Within r²SCAN, Pb substituting for Lu in LuScB2S6 [R-3] (1 in 4) is found to have a lattice constant a of 6.057 Å, a lattice constant c of 19.23 Å, a mean distance from the doped site to its 6 nearest neighbours of 2.819 Å and a change in volume per atom of 1.359 %.

Within r²SCAN, ordered Mg0.25Zn0.75Te [Pmm2, orthorhombic] is found to have a lattice constant a of 4.374 Å, a lattice constant b of 8.779 Å and a lattice constant c of 6.215 Å.

Within GGA-PBE, Zr on the Nb site in Li2TaNbO6 [R3, rhombohedral] (1-in-4 replacement) is found to have a lattice constant a of 5.207 Å, a lattice constant c of 14.05 Å, a mean distance from the doped site to its 6 nearest neighbours of 2.098 Å and a change in volume per atom of 1.351 %.

N substituting for O (5-fold site) in BaBe3O4 [P-62c] (1 in 32) was studied in GGA-PBE, where its lattice constant a equals 4.683 Å, its lattice constant c equals 9.306 Å, its mean distance from the doped site to its 2 nearest neighbours equals 1.724 Å and its change in volume per atom equals 0.373 %.

Sb on the Sn site in ordered Sn0.5Si0.5O2 [Cmmm, orthorhombic] (1-in-4 replacement) was studied in LDA, where its lattice constant a equals 6.274 Å, its lattice constant b equals 6.413 Å, its lattice constant c equals 2.948 Å, its mean distance from the doped site to its 6 nearest neighbours equals 2.071 Å and its change in volume per atom equals 1.838 %.

MgC2 [I4/mmm] was studied in r²SCAN, where its lattice constant a equals 3.603 Å, its lattice constant c equals 5.626 Å, its density equals 2.197 g/cm³, its mean distance to the nearest neighbour equals 1.564 Å and its shortest distance between two atoms equals 1.252 Å. As measured, it has c = 5.03 Å (CaC2 type). As measured, MgC2 (tetragonal, P42/mnm) has a density of 2.07 g/cm³.

NiAg2Al5 [Pmm2, orthorhombic] was studied in GGA-PBEsol, where its lattice constant a equals 2.989 Å, its lattice constant b equals 3.788 Å, its lattice constant c equals 10.75 Å, its density equals 5.584 g/cm³, its mean distance to the nearest neighbour equals 2.582 Å and its shortest distance between two atoms equals 2.408 Å.

Within GGA-PBE, Zr substituting for Hf (site 3 of 4) in Hf2TiCN2 [P3m1] (8.33% Zr) is found to have a lattice constant a of 3.180 Å, a lattice constant c of 15.49 Å, a mean distance from the doped site to its 6 nearest neighbours of 2.298 Å and a change in volume per atom of 0.221 %.